DFT results

Ca8Rh3Pd2 (Cmmm) by DFT-r2SCAN → spectral width of the indefinite-permittivity range 0.00 eV, average interband contribution to Im(ε) in the 800–2500 nm range 30
Sc4PtZn3 (P4/mmm) by DFT-r2SCAN → minimum scandium–platinum bond distance d_min 2.84 angstrom, minimum scandium–zinc bond distance d_min 2.87 angstrom